Calculated properties

hexagonal YSi2 / PBEsol / calculated density: 4.319 g/cm^3 / mean nearest-neighbor separation: 2.582 Å / unit-cell edge length a: 4.067 Å / length of lattice vector c: 3.893 Å / mean distance d_avg of the 3 nearest atoms from the Si site: 2.348 Å; vs expt.: density = 4.265 g/cm³ (hexagonal, X-ray), a = 3.85, c = 4.14 Å (AlB2 type)
zinc-blende BeSe in F-43m, +2.4% uniaxial strain along [110], other dimensions held / PBEsol / mean nearest-neighbor separation: 2.229 Å / minimum first-shell coordination distance d_min of Se: 2.229 Å / longest Se bond length in the first coordination shell: 2.249 Å
TiN, -3.6% uniaxial strain parallel to [110] / PBE / D(E) averaged from about 0.2 eV below to about 0.2 eV above EF: 0.419 states/eV per atom / average Fermi velocity: 6.950 10⁵ m/s / orientationally averaged unscreened plasma frequency: 7.707 eV / ρ0λ averaged over transport directions: 6.045 10⁻¹⁶ Ω m² / E_strain: 18.15 meV atom⁻¹ / longitudinal stress in uniaxial tension (+) or compression (−): -16.98 GPa; vs expt.: unstrained TiN (Fm-3m): plasma energy = 7 eV
TiNbC in P3m1 / r2SCAN / D(E) averaged from about 0.2 eV below to about 0.2 eV above EF: 0.944 states/eV per atom / average Fermi velocity: 2.703 10⁵ m/s / orientationally averaged unscreened plasma frequency: 4.261 eV / Drude ħω_p (ab-plane component): 4.291 eV / c-axis unscreened plasma energy: 4.200 eV / ρ0λ averaged over transport directions: 8.399 10⁻¹⁶ Ω m²